α-tin selenide, (100) biaxial strain, ε = -0.8% by rev-vdW-DF2 -> longest Sn bond length in the first coordination shell 2.822 Å, ε$_⊥$ (normal to the (100) plane) 0.352 %
O$_5$SnW (Cc), pressure: 4 GPa by r2SCAN -> longest Sn bond length in the first coordination shell 2.215 Å, relative change in volume ΔV/V$_0$ -3.185 %
GeO$_3$Sn (C2/m), (001) biaxial strain, ε = +1.5% by r²SCAN+D3(BJ) -> longest Sn bond length in the first coordination shell 2.140 Å
CaPtCdSn (Amm2), -3% biaxial strain in the (010) plane by PBEsol -> longest Sn bond length in the first coordination shell 3.469 Å, ε$_⊥$ (normal to the (010) plane) 2.668 %
Sn4Se3S5 (Cm), +1.5% biaxial strain in the (001) plane by PBE+D3(BJ) -> longest Sn bond length in the first coordination shell 2.722 Å, ε$_⊥$ (normal to the (001) plane) -1.596 %
Ge$_2$O$_8$SiSn (Immm), (010) biaxial strain, ε = -1.6% by PBEsol -> longest Sn bond length in the first coordination shell 2.015 Å, ε$_⊥$ (normal to the (010) plane) 0.641 %
Ni3Cu3Sn2 (Amm2), -0.75% biaxial strain in the (001) plane by PBEsol -> longest Sn bond length in the first coordination shell 2.703 Å, ε$_⊥$ (normal to the (001) plane) 0.804 %
S$_3$SeSnV (P2$_1$/m), -0.75% strain applied along the [001] axis by PBE+D3(BJ) -> longest Sn bond length in the first coordination shell 2.714 Å, mean ε$_{trans}$ 0.127 %